DFT results

trigonal BaHfSb2O8 [P-3m1] by r²SCAN -> CBM effective mass 0.44 m₀
cubic NbIrPb [F-43m] by r²SCAN -> CBM effective mass 0.27 m₀
orthorhombic MgGa2GeN4 [Pmm2] by TASK -> CBM effective mass 0.23 m₀
HfZrPtS6 [P3m1] by r2SCAN+rVV10 -> CBM effective mass 0.64 m₀
rhombohedral Pb6ZnSTe6 [R3m] by r²SCAN -> CBM effective mass 0.20 m₀
Rb4Sn3GeSb2Bi2 [Cm] by HISS -> CBM effective mass 0.09 m₀
monoclinic Ba2AlIn3Se4Te4 [Pm] by r²SCAN -> CBM effective mass 0.42 m₀
RbLi2As [R-3m] by LDA -> CBM effective mass 0.15 m₀